When As$_4$BeMgPb$_2$ (I-4) is calculated with r2SCAN+rVV10, the bulk modulus B is 55 GPa.
When NiAs-type AuSn is calculated with Ziman's formula (on r2SCAN's electron-phonon coupling, with PBEsol's spin-orbit correction), the temperature coefficient of the phonon-limited resistivity at room temperature (r2SCAN, with any spin-orbit correction) is 0.340 % per K.